PBEsol run on AgCdCl3 (P-31m, #162) finished: elastic stiffness c33 = 22.07 GPa, elastic stiffness c44 = 1.80 GPa, Hill-averaged Poisson ratio = 0.387
r2SCAN run on ZnNb2 (P4/nmm, #129) finished: bulk resistivity × MFP, c direction = 16.87 10⁻¹⁶ Ω m²
HSE06 run on RhCa3Sr (Pm-3m, #221) finished: computed band gap = 0.00 eV
r2SCAN-L run on WZr4HfN6 (P3m1, #156) finished: formation enthalpy = -1.51 eV atom⁻¹
PET-MAD-S 1.6 (machine-learned potential) run on Au5Ta (P-62m, #189) (remark: without LO-TO splitting) finished: maximum zone-center phonon frequency (no LO-TO splitting) = 152 1/cm
r2SCAN run on InAgS2O8 (C2/m, #12) finished: conduction-band effective mass = 0.49 m₀
optB86b-vdW run on ScZrLiZn (P4mm) finished: mean density of states in a window of roughly ±0.2 eV centred on E_F = 1.084 states/eV per atom, average v_F = 1.535 10⁵ m/s
MS0 run on Rh2TaHf (P-1, #2) finished: mean density of states in a window of roughly ±0.4 eV centred on E_F = 0.598 states/eV per atom
LDA run on Ni5SiAs (P4/mmm, #123), uniaxial strain ε = -0.5% along [001] finished: computed band gap = 0.00 eV
PBEsol run on Co3Hf (Pm-3m, #221) finished: bulk modulus = 200 GPa
r2SCAN run on In7N3As3Sb (Imm2, #44) finished: minimum optical phonon frequency ω_min at the Γ point (imaginary modes negative) = 27.20 1/cm
r2SCAN+D4 run on Cd7Se5Te2 (R3m, #160) finished: computed band gap = 0.53 eV
AM05 run on In (Cmcm, #63) (remark: doubtful: the k-mesh, or the interpolation on it, may be too coarse) finished: mean density of states in a window of roughly ±0.2 eV centred on E_F = 0.470 states/eV per atom
r2SCAN run on Al3PtBa (I4mm, #107), cell parameters taken from BaPtSi3 finished: average distance from each atom to its closest neighbor = 2.621 angstrom, mean distance between the Al site and its first-shell neighbors = 2.590 angstrom
HSE06+D3(BJ) run on Ga5In3Se5S3 (P3m1, #156), ε_biax = +0.75% in the (0001) plane finished: cell volume per atom = 24.4 Å³/atom
r2SCAN run on ZnCdSi2P3As (P1) finished: computed band gap = 1.64 eV
MACE-MPA-0 (machine-learned potential) run on SrBi2Al2O7 (R32) finished: cell volume per atom = 17.4 Å³/atom
PBEsol run on BaPdZn2Si (I4mm), +1.5% shear strain between [110] and [001] finished: mean density of states in a window of roughly ±0.2 eV centred on E_F = 0.462 states/eV per atom, total energy per atom referenced to zero strain = 0.487 meV per atom, shear stress τ = 0.539 GPa
r2SCAN run on L12 Cu3Pd, pressure: 4.5 GPa finished: unit-cell edge length a = 3.641 angstrom, theoretical density = 10.22 g/cm3, average distance from each atom to its closest neighbor = 2.575 angstrom, minimum distance from Cu to its nearest neighbors = 2.575 angstrom, distance from copper to the furthest atom in its first coordination sphere = 2.575 angstrom, volume change = -2.473 % [expt.: Cu3Pd (L1_2, Pm-3m) at ambient pressure: a = 3.65 Å]
SevenNet-l3i5 (machine-learned potential) run on RuAg2Br6 (Fm-3m, #225) (remark: not the ground state) finished: minimum optical phonon frequency ω_min at the Γ point (imaginary modes negative) = -75.23 1/cm
r2SCAN run on Zn3HgCd3Se7 (R3m, #160), cell parameters taken from Cd3HgZn3S7 finished: average distance from each atom to its closest neighbor = 2.427 angstrom, Se-site bond length averaged over the 4 nearest neighbours = 2.464 angstrom
r2SCAN run on In2BaS2Se2 (Cccm, #66) finished: formation enthalpy = -1.30 eV atom⁻¹
PET-MAD-S 1.6 (machine-learned potential) run on Cs6Te2SeS (P3, #143) finished: cell volume per atom = 47.2 Å³/atom
PET-MAD-S 1.6 (machine-learned potential) run on K2RbFrOBr2 (I4mm, #107) (remark: without LO-TO splitting) finished: maximum zone-center phonon frequency (no LO-TO splitting) = 258 1/cm
optB86b-vdW run on Ga6TiMg (P4/mmm, #123) finished: formation enthalpy = -0.19 eV atom⁻¹
TASK run on Al4AsSb3 (R3m, #160) finished: conduction-band effective mass = 0.19 m₀
HISS run on Al3CoPt2 (P4/mmm, #123), uniaxial strain ε = -1.5% along [110] (remark: without LO-TO splitting) finished: maximum zone-center phonon frequency (no LO-TO splitting) = 409 1/cm
HSE06 run on Bi2Ba5OSe (P4/mmm, #123), cell parameters taken from Ba5Bi2OTe finished: computed minimum direct band gap = 1.072 eV
PBEsol run on AuCuS (Cmcm), on the lattice of AgCuS finished: computed band gap = 0.00 eV
r2SCAN run on Pd9Fe2Hf (P-3m1, #164) (remark: not the ground state) finished: net spin moment = 0.74 Bohr magnetons per atom
PET-OMat-S (machine-learned potential) run on Ti3W2Al (P4/mmm) finished: cell volume per atom = 16.2 Å³/atom
LDA run on GaAl3As2PSb (Pm), +1% biaxial strain in the (001) plane, other dimensions held (remark: doubtful: the gap is so narrow that the bands may be crossed or inverted) finished: computed band gap = 0.10 eV